DFT results

Formula & Space group & Case & Theory & Result \\
\hline
corundum-type Ti2O3 & R-3c & (0001) surface, 4.7 Å film & DFT (PBEsol) & density of states N(E) averaged over approximately E$_F$ ± 0.2 eV 0.648 states/eV per atom \\
WTiC$_2$ & R$\bar{3}$m & - & r2SCAN meta-GGA & density of states N(E) averaged over approximately E$_F$ ± 0.2 eV 0.302 states/eV per atom; average electron speed at the Fermi level 6.019 10⁵ m/s \\
WMoReS$_6$ & Cm & - & r2SCAN+D3(BJ) & density of states N(E) averaged over approximately E$_F$ ± 0.2 eV 0.409 states/eV per atom \\
ordered ReSi$_{0.5}$Ge$_{0.5}$ & P2$_1$ & (1 0 0) facet, 9.7 Å film & DFT (PBE) & density of states N(E) averaged over approximately E$_F$ ± 0.2 eV 0.705 states/eV per atom \\